Simulation summary

Formula	System	Functional	Result
vapor-phase reaction of NiCl2(TMEDA) with SiH2Cl2 to form NiHCl(TMEDA) and SiHCl3	tmeda: tetramethylethylenediamine	ωB97X-D3(BJ)	R_Ni–Cl (reacting bond in reactant 1) 2.21 Å; MBO of the reacting Ni–Cl bond in reactant 1 0.83; Hirshfeld partial charge on the Ni atom of the first reactant 0.28 e; Si–H interatomic distance for the bond undergoing reaction in the second reactant 1.47 Å; Mayer bond order of the second reactant's reacting silicon–hydrogen bond 0.94; Hirshfeld partial charge on the Si atom of the second reactant 0.35 e
reactant complex of the gas-phase abstraction Ni(acac)2 + Cl → Ni(CH3C(O)CHC(CH2)O)(acac) + HCl	quartet; acac: acetylacetonate	ωB97X-V	length of the extra nickel-chlorine bond connecting the two reaction partners 2.36 Å; Mayer bond order of the additional Ni–Cl bond between the two reactants 0.51; length of the extra carbon-chlorine bond connecting the two reaction partners 2.56 Å; Mayer bond order of the additional C–Cl bond between the two reactants 0.36; net Hirshfeld charge on the first reactant moiety 0.25 e; net unpaired spin population on the atoms from the first reactant 2.63
the reactant complex of the gas-phase silylation NiCl2 + Si2H6 → Ni(SiH3)Cl + SiH3Cl	triplet	ωB97X-D3(BJ)	distance between the Ni and Cl atoms whose bond is broken in the reaction 2.19 Å; nickel-chlorine bond order from Mayer analysis for the bond that the reaction breaks 0.84; breaking Si–Si bond length 2.32 Å; Mayer BO for the Si-Si bond that undergoes cleavage 0.89; Ni–Si distance (bond formed in the reaction) 2.69 Å; Mayer bond order of the Ni–Si bond formed in the reaction 0.25
transition state of the gas-phase abstraction Ni(tmeda)Cl2 + H → Ni(tmeda)Cl + HCl	doublet path; tmeda: tetramethylethylenediamine	ωB97X-D3(BJ)	breaking nickel–chlorine bond distance 2.43 Å; Mayer bond order of the scissile nickel–chlorine bond 0.42; r(H–Cl) for the bond being formed 1.43 Å; Mayer bond order between the bond-forming H and Cl atoms 0.62
post-reactive complex for NiCl2 + Al(CH3)3 → Ni(CH3)Cl + Al(CH3)2Cl (ligand exchange, gas phase)	triplet	ωB97X-D3(BJ)	distance between the Ni and Cl atoms whose bond is broken in the reaction 2.28 Å; nickel-chlorine bond order from Mayer analysis for the bond that the reaction breaks 0.57; distance between the Al and C atoms whose bond is broken in the reaction 4.62 Å; aluminum-carbon bond order from Mayer analysis for the bond that the reaction breaks 0.00; Ni–C distance (bond formed in the reaction) 1.93 Å; Mayer bond order of the Ni–C bond formed in the reaction 1.07
the product complex of the gas-phase abstraction Ni(tmeda)Cl2 + SiH3 → Ni(tmeda)Cl + SiH3Cl	doublet; tmeda: tetramethylethylenediamine	ωB97X-V	distance between the Ni and Cl atoms whose bond is broken in the reaction 4.02 Å; nickel-chlorine bond order from Mayer analysis for the bond that the reaction breaks 0.00; Si–Cl distance (bond formed in the reaction) 2.13 Å; Mayer bond order of the Si–Cl bond formed in the reaction 0.97
gaseous NiCl(OH)	name: chloro(hydroxo)nickel	ωB97X-D3(BJ)	nickel–chlorine distance 2.079 Å; nickel–oxygen distance 1.720 Å; Cl–Ni–O angle 174 deg
gaseous NiCl2(C2H4)⁻	doublet, anion of: dichloro(ethylene)nickel	ωB97X-D3(BJ)	Ni–Cl interatomic distance (central atom to ligand) 2.254 Å; Ni–C interatomic distance (central atom to ligand) 2.072 Å; C2H4-Ni-Cl angle 108 degrees; angle subtended at Ni by two Cl atoms 144 deg
gas-phase insertion Ni(tmeda)Cl2 + SiH2 → Ni(SiH2Cl)(tmeda)Cl	tmeda: tetramethylethylenediamine	ωB97X-D3(BJ)	R_Ni–Cl (reacting bond in reactant 1) 2.21 Å; MBO of the reacting Ni–Cl bond in reactant 1 0.83; Hirshfeld partial charge on the Ni atom of the first reactant 0.28 e
transition state of the gas-phase silylation Ni(tmeda)Cl2 + Si2H6 → Ni(tmeda)(SiH3)Cl + SiH3Cl	singlet path; tmeda: tetramethylethylenediamine	ωB97X-D3(BJ)	breaking nickel–chlorine bond distance 2.33 Å; Mayer bond order of the scissile nickel–chlorine bond 0.37; length of the breaking Si–Si bond 3.40 Å; MBO(Si–Si) for the bond being broken 0.04; r(Ni–Si) for the bond being formed 2.22 Å; Mayer bond order between the bond-forming Ni and Si atoms 0.93
gaseous NiCl⁺	triplet, cation of: nickel monochloride	ωB97X-D3(BJ)	nickel–chlorine distance 2.027 Å
gas-phase silylation Ni(tmeda)Cl2 + Si2H6 → Ni(tmeda)(SiH3)Cl + SiH3Cl	tmeda: tetramethylethylenediamine	ωB97X-D3(BJ)	R_Ni–Cl (reacting bond in reactant 1) 2.21 Å; MBO of the reacting Ni–Cl bond in reactant 1 0.83; Hirshfeld partial charge on the Ni atom of the first reactant 0.28 e; length of the Si-Si bond of the second reactant that undergoes reaction 2.33 Å; MBO(Si–Si) for the reacting bond in the second reactant 0.95; Hirshfeld charge of the reacting Si atom in the second reactant 0.2 e
reactant complex of the gas-phase ligand exchange Ni(tmeda)Cl2 + Si2H6 → NiH(tmeda)Cl + SiH3SiH2Cl	triplet; tmeda: tetramethylethylenediamine	ωB97X-V	distance between the Ni and Cl atoms whose bond is broken in the reaction 2.26 Å; nickel-chlorine bond order from Mayer analysis for the bond that the reaction breaks 0.76; distance between the Si and H atoms whose bond is broken in the reaction 1.49 Å; silicon-hydrogen bond order from Mayer analysis for the bond that the reaction breaks 0.86; Ni–H distance (bond formed in the reaction) 2.42 Å; Mayer bond order of the Ni–H bond formed in the reaction 0.09